First-principles data

1. Hf2CSe MAX phase: DFT (r2SCAN) net magnetic moment 0.00 μB per atom
2. Nb16Bi15YO64 (P1, #1): DFT (r2SCAN) net magnetic moment 0.00 μB per atom
3. rutile GeO2 (P4_2/mnm, #136): r2SCANh net magnetic moment 0.00 μB per atom
4. Al3CuSc6 (C2/m, #12): DFT (r2SCAN) net magnetic moment 0.00 μB per atom
5. Ti8C2N3 (R-3m, #166): DFT (r2SCAN) net magnetic moment 0.00 μB per atom
6. Ca4Zr4Ge7RuO28 (P1, #1): DFT (r2SCAN) net magnetic moment 0.00 μB per atom
7. Cs2NiN4O12 (P-1, #2): r2SCAN+rVV10 (remark: the magnetic order is undecided) net magnetic moment 0.11 μB per atom
8. Ga3Zn2Y2 (Cmcm, #63): DFT (r2SCAN) net magnetic moment 0.00 μB per atom
9. Li2GeTe3 (C2/m, #12): r2SCAN+rVV10 net magnetic moment 0.00 μB per atom
10. CoTe7Se8O32 (P1, #1): DFT (r2SCAN) net magnetic moment 0.00 μB per atom
11. luzonite-type InGa3P4 (P-43m): DFT (r2SCAN) net magnetic moment 0.00 μB per atom
12. Hf2ZrGaN (Cmcm): r2SCAN+rVV10 net magnetic moment 0.00 μB per atom
13. SnY27N26 (Fm-3m, #225): r2SCANh (remark: the magnetic order is undecided) net magnetic moment 0.02 μB per atom
14. V2GaO4 (I4_1/amd, #141): r2SCAN+U net magnetic moment 0.00 μB per atom
15. Rh4Hf3 (R-3, #148): DFT (r2SCAN) net magnetic moment 0.00 μB per atom
16. Pb8HfTi7O32 (Fmm2): hybrid DFT (HSE06) net magnetic moment 0.00 μB per atom
17. Fe3Ir4 (I4/mmm): DFT (r2SCAN) (remark: the magnetic order is undecided) net magnetic moment 0.40 μB per atom
18. AuPd3Mg2 (P2_1/m, #11): r2SCAN+rVV10 net magnetic moment 0.00 μB per atom
19. Ni3Sr3Si7 (Amm2, #38): DFT (r2SCAN) net magnetic moment 0.00 μB per atom
20. Rh2InS4 (Fd-3m, #227): DFT (r2SCAN) net magnetic moment 0.00 μB per atom
21. Sn2K2O3 (R-3m, #166): HSE06+D3 net magnetic moment 0.00 μB per atom
22. GaBa3N3 (P6_3/m, #176): r2SCANh net magnetic moment 0.00 μB per atom
23. Cs2Ti5O11 (C2/m): DFT (r2SCAN) net magnetic moment 0.00 μB per atom
24. Hf5MoSi4 (P4/m): DFT (r2SCAN) net magnetic moment 0.00 μB per atom